Simulation summary

According to SevenNet-l3i5 (machine-learned potential), BaSrAuZn (R3m, no. 160) has a shear modulus (Hill average) of 5.17 GPa, a Young's modulus (Hill average) of 13.65 GPa, an elastic constant C11 of 55.54 GPa, an elastic constant C12 of 30.63 GPa, an elastic constant C13 of 1.67 GPa and an elastic constant C33 of 5.26 GPa.